Crystal & Symmetry & Case & Theory & Ionization potential [eV] \\
\hline
Al$_2$PAs & R3m & (11$\bar{2}$0)-oriented surface, 9.9 Å thick film & HSE06@PBE & 5.9 \\